| Formula | System | Method | Remark | O 1s binding energy shift in the initial-state approximation, relative to the O mean in the pristine film [eV] | Initial-state O 1s core-level shift (CLS) from the same atom's binding energy in the pristine structure [eV] |
|---|---|---|---|---|---|
| low-density non-crystalline InGaZnO4 (mass density 5.53 g/cm³) | O atom (bonded to 1 In, 2 Ga and 1 Zn; 3.73 Å from the defect) at an O vacancy (charge 0; the missing O was bonded to 1 In and 2 Ga; nearest metals Ga at 1.6 Å, In at 1.7 Å, Ga at 2.5 Å, Zn at 3.0 Å and Ga at 3.5 Å) | r2SCAN | not checked against measurements; a learned potential made the glass; with the core hole its sign may differ | 0.24 | -0.15 |